Calculated properties

rev-vdW-DF2 on r²SCAN+rVV10 geometries run on Sb adatom on free-standing 1H-WSe2 monolayer with a WSe_6 vacancy, one W removed with all six nearest Se (remark: the same calculation in r2SCAN+rVV10 missed its lab check; the empty opening is metastable) finished: binding energy (at its deepest site, against the free atom, positive if bound) = 6.44 eV, energy relative to an adatom on the pristine sheet (at its deepest site) = -6.15 eV
r²SCAN+rVV10 run on one cobalt atom on an unsupported 1H-MoSe2 monolayer with two neighbouring columns of selenium removed (remark: this method missed its lab check) finished: binding energy (at its deepest site, against the free atom, positive if bound) = 4.55 eV, energy relative to the free atom (at the transition state for passing through) = -2.83 eV, energy relative to bulk Co (at its deepest site) = 0.35 eV, energy relative to bulk Co (at the transition state for passing through) = 2.07 eV, energy relative to an adatom on the pristine sheet (at its deepest site) = -2.54 eV, energy relative to an adatom on the pristine sheet (at the transition state for passing through) = -0.82 eV
HSE06+rVV10 on r²SCAN+rVV10 geometries run on single Co atom on suspended single-layer GaSe with one V_Se in the top face (remark: the same calculation in r2SCAN+rVV10 missed its lab check) finished: binding energy (at its deepest site, against the free atom, positive if bound) = 3.90 eV, energy relative to the free atom (at the transition state for passing through) = -1.36 eV, energy relative to an adatom on the pristine sheet (at its deepest site) = -2.88 eV, energy relative to an adatom on the pristine sheet (at the transition state for passing through) = -0.33 eV
PBEsol on rescaled r²SCAN geometries run on Cu (space group Fm-3m), Si-Cl pair (Si on Cu's site and Cl on Cu's site), 108-site supercell, 4.53 Å apart, on lattice sites 4.37 Å apart, sharing 2 host neighbours (remark: the same calculation in r2SCAN missed its lab check on indium's pairs in Cu and Ag) finished: binding energy (positive if they attract) = -0.040 eV
r²SCAN+rVV10 run on isolated Ag atom on a suspended pristine GaSe monolayer (remark: this method missed its lab check) finished: binding energy (at its deepest site, against the free atom, positive if bound) = 0.64 eV, energy relative to the free atom (at the transition state for passing through) = 0.56 eV, energy relative to bulk Ag (at its deepest site) = 2.53 eV, energy relative to bulk Ag (at the transition state for passing through) = 3.72 eV
RPBE on r²SCAN+rVV10 geometries run on single Rh atom on freestanding 1T-PtSe2 monolayer with two Se vacancies at nearest sites on opposite faces (remark: the same calculation in r2SCAN+rVV10 missed its lab check; a lower state that displaces an atom of the sheet isn't counted) finished: binding energy (at its deepest site, against the free atom, positive if bound) = 3.98 eV, energy relative to an adatom on the pristine sheet (at its deepest site) = -1.49 eV
RPBE on r²SCAN+rVV10 geometries run on isolated Ga atom on free-standing monolayer 1H-MoS2 with one Nb-for-Mo substitution (remark: the same calculation in r2SCAN+rVV10 missed its lab check) finished: binding energy (at its deepest site, against the free atom, positive if bound) = 2.74 eV, energy relative to the free atom (at the transition state for passing through) = 3.87 eV, energy relative to an adatom on the pristine sheet (at its deepest site) = -1.98 eV, energy relative to an adatom on the pristine sheet (at the transition state for passing through) = 4.62 eV
RPBE on r²SCAN+rVV10 geometries run on lone palladium adatom on suspended monolayer 1H-WSe2 with one W and three of its coordinating Se atoms missing, cut from the upper surface (remark: the same calculation in r2SCAN+rVV10 missed its lab check) finished: binding energy (at its deepest site, against the free atom, positive if bound) = 3.82 eV, energy relative to the free atom (at the transition state for passing through) = -3.05 eV, energy relative to an adatom on the pristine sheet (at its deepest site) = -2.65 eV, energy relative to an adatom on the pristine sheet (at the transition state for passing through) = -1.89 eV
HSE06+rVV10 on r²SCAN+rVV10 geometries run on single Mo atom on freestanding 1T-HfSe2 monolayer with two Se vacancies at nearest sites on opposite faces (remark: the same calculation in r2SCAN+rVV10 missed its lab check; includes a lasting relaxation of the sheet; the empty opening is metastable) finished: binding energy (at its deepest site, against the free atom, positive if bound) = 3.68 eV, energy relative to an adatom on the pristine sheet (at its deepest site) = -0.93 eV
HSE06+rVV10 on r²SCAN+rVV10 geometries run on isolated Cr atom on a suspended pristine 1T-SnS2 monolayer (remark: the same calculation in r2SCAN+rVV10 missed its lab check) finished: binding energy (at its deepest site, against the free atom, positive if bound) = 2.80 eV, energy relative to the free atom (at the transition state for passing through) = 0.02 eV
PBEsol on rescaled r²SCAN geometries run on Al (space group Fm-3m), Ru-F pair (Ru on Al's site and F off-centre on a vacant Al site), 108-site supercell, 3.37 Å apart, on lattice sites 3.99 Å apart, sharing 2 host neighbours, F beside 3 Al (remark: the same calculation in r2SCAN missed its lab check on indium's pairs in Cu and Ag; takes r2SCAN's k-mesh correction, which is too large for this functional; may include binding to the vacancy beside F; may not be converged with the k-mesh) finished: binding energy (positive if they attract) = 0.195 eV
HSE06+rVV10 on r²SCAN+rVV10 geometries run on one K atom on free-standing monolayer 1H-MoS2 with O in place of one S of the upper face (remark: the same calculation in r2SCAN+rVV10 missed its lab check) finished: binding energy (at its deepest site, against the free atom, positive if bound) = 2.37 eV, energy relative to the free atom (at the transition state for passing through) = 7.33 eV, energy relative to an adatom on the pristine sheet (at its deepest site) = -0.46 eV, energy relative to an adatom on the pristine sheet (at the transition state for passing through) = 9.24 eV
rev-vdW-DF2 on r²SCAN+rVV10 geometries run on single Y atom on free-standing monolayer 1H-MoS2 with a single Mo vacancy (remark: the same calculation in r2SCAN+rVV10 missed its lab check) finished: binding energy (at its deepest site, against the free atom, positive if bound) = 10.27 eV, energy relative to the free atom (at the transition state for passing through) = -6.81 eV, energy relative to an adatom on the pristine sheet (at its deepest site) = -7.74 eV, energy relative to an adatom on the pristine sheet (at the transition state for passing through) = -4.28 eV
RPBE on r²SCAN+rVV10 geometries run on one indium atom on a free-standing graphene sheet with a single carbon vacancy (remark: the same calculation in r2SCAN+rVV10 missed its lab check) finished: binding energy (at its deepest site, against the free atom, positive if bound) = 2.18 eV, energy relative to the free atom (at the transition state for passing through) = 2.41 eV, energy relative to an adatom on the pristine sheet (at its deepest site) = -1.82 eV, energy relative to an adatom on the pristine sheet (at the transition state for passing through) = 2.78 eV
RPBE on r²SCAN+rVV10 geometries run on one Ni atom on free-standing pristine monolayer h-BN, at 6% biaxial tension (remark: the same calculation in r2SCAN+rVV10 missed its lab check) finished: binding energy (at its deepest site, against the free atom, positive if bound) = 0.88 eV, energy relative to the free atom (at the transition state for passing through) = 1.69 eV
rev-vdW-DF2 on r²SCAN+rVV10 geometries run on one Sr atom on free-standing graphene with a Stone-Wales defect (remark: the same calculation in r2SCAN+rVV10 missed its lab check) finished: binding energy (at its deepest site, against the free atom, positive if bound) = 1.98 eV, energy relative to the free atom (at the transition state for passing through) = 8.01 eV, energy relative to an adatom on the pristine sheet (at its deepest site) = -1.05 eV, energy relative to an adatom on the pristine sheet (at the transition state for passing through) = 8.95 eV
r²SCAN+rVV10 run on single bismuth atom on free-standing monolayer 1H-MoS2 with O in place of both S atoms of one column (remark: this method missed its lab check) finished: binding energy (at its deepest site, against the free atom, positive if bound) = 0.42 eV, energy relative to the free atom (at the transition state for passing through) = 6.92 eV, energy relative to bulk Bi (at its deepest site) = 2.13 eV, energy relative to bulk Bi (at the transition state for passing through) = 9.47 eV, energy relative to an adatom on the pristine sheet (at its deepest site) = -0.09 eV, energy relative to an adatom on the pristine sheet (at the transition state for passing through) = 7.24 eV
RPBE on r²SCAN+rVV10 geometries run on one Mn atom adsorbed on 6% biaxially tensile-strained free-standing monolayer h-BN with a single B vacancy (remark: the same calculation in r2SCAN+rVV10 missed its lab check) finished: binding energy (at its deepest site, against the free atom, positive if bound) = 7.97 eV, energy relative to the free atom (at the transition state for passing through) = -7.94 eV
RPBE on rescaled r²SCAN geometries run on Rh (space group Fm-3m), Al_Rh–Al_Rh defect pair, 3.80 Å pair in a 108-site cell, parent sites 3.81 Å apart, 4 host atoms common to both first shells (remark: the same calculation in r2SCAN missed its lab check on indium's pairs in Cu and Ag) finished: binding energy (positive if they attract) = -0.087 eV
r²SCAN+rVV10 run on Mg adatom on freestanding h-BN (monolayer) with a four-atom pore, made by removing one N and its three neighbours, with each of the 6 rim atoms capped by a single H (remark: this method missed its lab check) finished: binding energy (at its deepest site, against the free atom, positive if bound) = 0.19 eV, energy relative to the free atom (at the transition state for passing through) = 1.60 eV, energy relative to bulk Mg (at its deepest site) = 1.62 eV, energy relative to bulk Mg (at the transition state for passing through) = 3.42 eV, energy relative to an adatom on the pristine sheet (at its deepest site) = -0.05 eV, energy relative to an adatom on the pristine sheet (at the transition state for passing through) = 1.75 eV
RPBE on r²SCAN+rVV10 geometries run on one Cu adatom on freestanding perfect 1H-WSe2 monolayer with the in-plane lattice expanded by 4% biaxially (remark: the same calculation in r2SCAN+rVV10 missed its lab check) finished: binding energy (at its deepest site, against the free atom, positive if bound) = 0.44 eV, energy relative to the free atom (at the transition state for passing through) = 0.79 eV
HSE06+rVV10 on r²SCAN+rVV10 geometries run on one Cr atom on free-standing monolayer 1T-ZrS2 with two S vacancies, one in each face and as close as they can be (remark: the same calculation in r2SCAN+rVV10 missed its lab check; the empty opening is metastable) finished: binding energy (at its deepest site, against the free atom, positive if bound) = 2.56 eV, energy relative to the free atom (at the transition state for passing through) = -1.17 eV, energy relative to an adatom on the pristine sheet (at its deepest site) = -0.06 eV, energy relative to an adatom on the pristine sheet (at the transition state for passing through) = 1.33 eV
RPBE on r²SCAN+rVV10 geometries run on one Sr atom on a free-standing trigonal-prismatic (1H) WS2 monolayer lacking one S atom in the upper face and the S atom directly beneath it (remark: the same calculation in r2SCAN+rVV10 missed its lab check) finished: binding energy (at its deepest site, against the free atom, positive if bound) = 2.41 eV, energy relative to the free atom (at the transition state for passing through) = 6.48 eV, energy relative to an adatom on the pristine sheet (at its deepest site) = -2.18 eV, energy relative to an adatom on the pristine sheet (at the transition state for passing through) = 6.71 eV
r²SCAN+rVV10 on rev-vdW-DF2 geometries run on isolated Bi atom on a suspended pristine 1H-NbS2 monolayer (remark: this method missed its lab check; noisy, as this method makes the sheet falsely magnetic) finished: binding energy (at its deepest site, against the free atom, positive if bound) = 2.09 eV, energy relative to the free atom (at the transition state for passing through) = 3.47 eV
RPBE on r²SCAN+rVV10 geometries run on one Cd atom on a free-standing trigonal-prismatic (1H) WS2 monolayer lacking one S atom in the upper face and the S atom directly beneath it (remark: the same calculation in r2SCAN+rVV10 missed its lab check) finished: binding energy (at its deepest site, against the free atom, positive if bound) = -0.18 eV, energy relative to the free atom (at the transition state for passing through) = 6.28 eV, energy relative to an adatom on the pristine sheet (at its deepest site) = 0.03 eV, energy relative to an adatom on the pristine sheet (at the transition state for passing through) = 6.13 eV
r²SCAN+rVV10 run on lone platinum adatom on suspended monolayer graphene with a subnanometre one-ring pore (six C atoms removed) whose 6 edge atoms are each capped by one hydrogen atom (remark: this method missed its lab check) finished: binding energy (at its deepest site, against the free atom, positive if bound) = 2.26 eV, energy relative to the free atom (at the transition state for passing through) = -1.27 eV, energy relative to bulk Pt (at its deepest site) = 3.85 eV, energy relative to bulk Pt (at the transition state for passing through) = 4.84 eV, energy relative to an adatom on the pristine sheet (at its deepest site) = -0.51 eV, energy relative to an adatom on the pristine sheet (at the transition state for passing through) = 0.48 eV
RPBE on r²SCAN+rVV10 geometries run on one Cu atom on free-standing monolayer 1H-MoS2 with two S vacancies, one in each face and as close as they can be, at 4% biaxial tension (remark: the same calculation in r2SCAN+rVV10 missed its lab check) finished: binding energy (at its deepest site, against the free atom, positive if bound) = 2.50 eV, energy relative to the free atom (at the transition state for passing through) = -1.13 eV, energy relative to an adatom on the pristine sheet (at its deepest site) = -1.39 eV, energy relative to an adatom on the pristine sheet (at the transition state for passing through) = -0.03 eV
r²SCAN+rVV10 run on one Ti atom on suspended graphene with a C mono-vacancy under 4% tensile biaxial strain (remark: this method missed its lab check) finished: binding energy (at its deepest site, against the free atom, positive if bound) = 8.58 eV, energy relative to bulk Ti (at its deepest site) = -3.71 eV, energy relative to an adatom on the pristine sheet (at its deepest site) = -6.63 eV
rev-vdW-DF2 on r²SCAN+rVV10 geometries run on isolated Mo atom on a suspended pristine 1H-MoS2 monolayer (remark: the same calculation in r2SCAN+rVV10 missed its lab check; a lower state that displaces an atom of the sheet isn't counted) finished: binding energy (at its deepest site, against the free atom, positive if bound) = 2.47 eV
r²SCAN+rVV10 run on Al/1H-MoTe2 monolayer with one upper-face Te monovacancy (one Al atom, no substrate) (remark: this method missed its lab check) finished: binding energy (at its deepest site, against the free atom, positive if bound) = 4.03 eV, energy relative to the free atom (at the transition state for passing through) = -0.81 eV, energy relative to bulk Al (at its deepest site) = -0.30 eV, energy relative to bulk Al (at the transition state for passing through) = 2.92 eV, energy relative to an adatom on the pristine sheet (at its deepest site) = -2.57 eV, energy relative to an adatom on the pristine sheet (at the transition state for passing through) = 0.65 eV
rev-vdW-DF2 on r²SCAN+rVV10 geometries run on one Ag atom adsorbed on 2% biaxially tensile-strained free-standing monolayer h-BN with a single B vacancy (remark: the same calculation in r2SCAN+rVV10 missed its lab check) finished: binding energy (at its deepest site, against the free atom, positive if bound) = 3.77 eV, energy relative to the free atom (at the transition state for passing through) = -2.71 eV, energy relative to an adatom on the pristine sheet (at its deepest site) = -3.58 eV, energy relative to an adatom on the pristine sheet (at the transition state for passing through) = -2.53 eV
HSE06+rVV10 on r²SCAN+rVV10 geometries run on isolated In atom on a suspended pristine 1H-MoTe2 monolayer (remark: the same calculation in r2SCAN+rVV10 missed its lab check) finished: binding energy (at its deepest site, against the free atom, positive if bound) = 1.45 eV, energy relative to the free atom (at the transition state for passing through) = 1.13 eV